{"formula": "orthorhombic Hf0.5Zr0.5O2 capacitor with W(001) electrodes", "case": "Zr atom (bonded to 4 O at 1.99 to 2.34 Å and 1 N at 2.11 Å; bonded to the added N; 2.3 Å into the orthorhombic Hf0.5Zr0.5O2 from the electrode's outer plane that the polarization points away from) at N on O's site (1.8 Å into the orthorhombic Hf0.5Zr0.5O2 from the electrode's outer plane that the polarization points away from) in a stack", "xc": "PBEsol ΔSCF on r2SCAN geometries", "remark": "atoms' shifts narrowly missed their lab check; one small model of the interface; a final state screened by an electron from the metal, up to 1 eV under the poorly screened one; the oxide's binding energies are probably too high", "offset of the solid's Fermi-referenced Zr 3d binding energy from the vacuum-referenced Zr 3d ionization energy of gaseous ZrF4 [eV]": -9.70}